Mg2NiCuGeP(100) (Pmm2, #25), without spin polarization by PBEsol -> surface energy 1.14 J/m2
Ag3Ge (Pmma, #51), without spin polarization by r²SCAN -> energy of formation 0.10 eV/atom
CoB (Pnma), (211) surface, no spin by r²SCAN -> surface energy 2.78 J/m2
GePo (R3m, #160) by r²SCAN+rVV10 -> density 7.95 g/cm³, energy above competing phases 97 meV/atom, cohesive energy 3.17 eV/atom
Ag2GeTe3 (Cmc2_1, #36) by HSE06 -> calculated band gap 0.70 eV; vs observed: Ag2GeTe3 (phase not stated): band gap = 0.25 eV (existence of the compound disputed)
ZrMo6S8 (P1, #1) by r²SCAN -> energy of formation -0.97 eV/atom
AgCuO2 (I4_1/a, #88), temperature: 600, bands: hse06, carriers: holes, doping: 19 by phonons at Γ and the response to a field (r²SCAN+U) -> static permittivity, as AMSET was given it 29.5, polar phonon's effective energy 26 meV
TlSe-type TlInTe2 by r²SCAN+rVV10 -> shear modulus 16 GPa, Young's modulus 40 GPa